Simulation summary

HSE06 predicts that Ta₃Cr (#71) (with the lattice vectors of V₃Cr) has an electronic DOS in a window of about ±0.2 eV centered on the Fermi energy of 0.521 states/eV per atom and a ⟨vF⟩ of 6.808 10⁵ m/s.

PBEsol predicts that hexagonal molybdenum phosphide (+1% equibiaxial strain in (0001)) has a product of resistivity and electron mean free path in the ab plane of 12.51 10⁻¹⁶ Ω m², a ρλ along the c-axis of 9.054 10⁻¹⁶ Ω m², an energy relative to the unstrained structure of 3.475 meV per atom and an average of the two in-plane principal stresses (tension taken as positive) of 3.836 GPa.